Calculated properties

Task: estimate the rMGGAC result for SnCs2Cl5Br (space group I4mm, tetragonal).
Answer: theoretical energy gap 3.3 eV

Q: What does DFT (PBEsol) give for CrHf5 (space group Cmmm, orthorhombic)?
A: The theoretical energy gap is 0.0 eV.

Q: What does DD-PBE0 give for Cs2GeF2Cl4 (space group I4/mmm) (+3% biaxial strain in the (001) plane)?
A: The theoretical energy gap is 7.0 eV.

Q: What does DSH+SOC give for CuC2NH2Br (space group P-1, triclinic) (biaxially strained by -1.2% in the (010) plane)?
A: The theoretical energy gap is 3.4 eV.